First-principles data

Formula & Space group & Case & Theory & Remark & Surface energy [J/m²] \\
\hline
Ba4NiP2 & I-42d & (100) surface, no spin & r²SCAN & - & 0.53 \\
AgSe & Pa-3 & (211)-oriented surface & r²SCAN & - & 0.38 \\
trirutile Ta2NiO6 & - & (110)-oriented surface & r²SCAN+U & - & 1.09 \\
Ti4Li2O9 & P-3c1 & (10-12)-oriented surface & r²SCAN & - & 1.18 \\
Sc2LuNdO6 & Pmn2_1 & (410)-oriented surface & r²SCAN & - & 1.55 \\
Ag2HfTiO10As2 & Pna2_1 & (011)-oriented surface & r²SCAN+rVV10 & may be polar & 1.07 \\
MoLiOCl2F3 & P-1 & (-112)-oriented surface & r²SCAN+rVV10 & - & 0.23 \\
Sn3In4Hg2 & I4/mmm & (109)-oriented surface & r²SCAN & - & 0.18 \\
OsReTaTi & R-3m & (01-12)-oriented surface & r²SCAN & - & 3.59 \\
CrHg3O6 & P3_121 & (0001)-oriented surface, spin-restricted & r²SCAN & - & 0.19 \\
NbVB2 & Amm2 & (001) surface & r²SCAN & - & 3.57 \\
Na4Pb2Sb2IBr & R3m & (11-23) surface & r²SCAN+rVV10 & may be polar & 0.49 \\